formula & symmetry & case & theory & remark & energy relative to the P3m1 structure [meV/atom] \\
\hline
hexagonal SnSi$_2$ & No. 191 & - & GFN1-xTB (tight binding) & doubtful: it relaxed to a cell whose proportions differ from the given one's by over 8% & 57.33 \\
MgZn2O3 & P63mc & - & MACE-MPA-0 (machine-learned potential) & - & 1.03 \\
ZrNbN2 & I41/amd & - & rSCAN & doubtful: it includes the strain energy of another functional's geometry & -412.4 \\
tetragonal InScN$_2$ & No. 122 & - & SCAN & doubtful: it includes the strain energy of another functional's geometry & 27.46 \\
orthorhombic LaScO3 & Pnma & - & PBEsol & - & -202.8 \\
chalcopyrite zinc tin arsenide & - & - & PBE & - & -47.20 \\
rhombohedral CdHgSe$_2$ & No. 160 & - & r2SCAN+rVV10 & - & -2.70 \\
3C-germanium carbide & - & - & PBEsol & - & -0.06 \\
rhombohedral lithium aluminum oxide & No. 160 & - & optB88-vdW & - & -187.3 \\
orthorhombic TiNb & No. 65 & - & LDA & doubtful: it includes the strain energy of another functional's geometry & -140.4 \\
4H-silicon carbide & No. 186 & P63mc starting geometry & PBE & - & -0.25 \\
rhombohedral NaSbTe$_2$ & No. 166 & - & LAK & - & -34.47 \\
Zn2SSe & R3m & - & LDA & doubtful: it includes the strain energy of another functional's geometry & -3.76 \\
CuAu-ordered InGaSb$_2$ & - & - & PBE+D3(BJ) & doubtful: it includes the strain energy of another functional's geometry & -6.43 \\
Mg3ZnO4 & Cmmm & - & LDA & - & -92.79 \\
cubic CuIn & No. 221 & - & r2SCAN+D3(BJ) & doubtful: it includes the strain energy of another functional's geometry & -94.08 \\
Cd2SeTe & R3m & - & MS2 & doubtful: it includes the strain energy of another functional's geometry & -1.59 \\
tetragonal CdZnTe$_2$ & No. 122 & - & BLYP & doubtful: it includes the strain energy of another functional's geometry & -21.91 \\
hexagonal SiSn & No. 186 & - & PBEsol & - & -6.93 \\
Y3ScO6 & Cmc21 & - & MACE-MPA-0 (machine-learned potential) & - & -38.51 \\
CoPd & Pm-3m & - & PET-OMat-S (machine-learned potential) & - & 130.7 \\
hexagonal SnGe & No. 186 & - & MS2 & doubtful: it includes the strain energy of another functional's geometry & -38.88 \\
rhombohedral TiTa & No. 166 & - & PBE & doubtful: it includes the strain energy of another functional's geometry & -11.08 \\
B2 TiCu & - & P4/mmm starting geometry & PBE & doubtful: it includes the strain energy of another functional's geometry & -173.2 \\
wurtzite SiGe & No. 186 & - & r2SCAN & - & 8.95 \\
zinc-blende ZnS & - & - & PBEsol & - & -0.69 \\
tetragonal InGaTe$_2$ & No. 108 & - & vdW-DF-cx & doubtful: it includes the strain energy of another functional's geometry & -20.85 \\
tetragonal CdZnS$_2$ & No. 115 & - & PBEsol & - & -16.18 \\
FePd & Pm-3m & - & MEAM (force field) & not the ground state & 160.9 \\
RuNi & Pm-3m & - & RPBE & doubtful: it includes the strain energy of another functional's geometry & 133.0 \\
tetragonal In$_2$PAs & No. 115 & - & SevenNet-l3i5 (machine-learned potential) & - & -6.64 \\
orthorhombic InAlN$_2$ & No. 33 & - & MACE-MPA-0 (machine-learned potential) & - & -100.4 \\